DFT results

crystal & theory & radiative electron capture coefficient [10⁻¹³ cm³/s] \\
\hline
phosphorus in AlN & HSE06 momentum matrix elements and transition energies & 4.77 \\